Calculated properties

- trigonal Nb4S9 in P3m1, trigonal: r²SCAN+rVV10 formation energy -1.03 eV/atom